Simulation summary

Calculations on an O atom (of a hydroxyl; neighbours Zn at 1.99 Å (which has 4 O), Ga at 2.07 Å (5 O), In at 2.22 Å (3 O); H at 0.970 Å; 0.97 Å from the defect) at interstitial H (charge -1; as a hydroxyl; nearest metals Zn at 2.5 Å, Ga at 2.6 Å, In at 2.7 Å, Zn at 2.8 Å and Ga at 3.0 Å) in low-density amorphous structure of InGaZnO₄ at 5.53 grams per cubic centimetre with LAK ΔSCF on r²SCAN geometries (remark: a learned potential made the glass; the structure isn't a minimum in HSE06; metals trap two of the electrons, and in HSE06 such forms are almost never as stable as charge +1; includes a lasting rearrangement of the glass; without the cell's charged background, about 0.2 eV higher per unit of positive charge) yield an O 1s core-level binding energy shift relative to the O average in the defect-free film of 2.32 eV.